Computed values

compound	symmetry	theory	remark	E_form [eV/atom]
monoclinic Mg6SeSTe4	Cm	DFT (PBEsol)	doubtful: it relaxed to a cell whose proportions differ from the given one's by over 8%	-1.0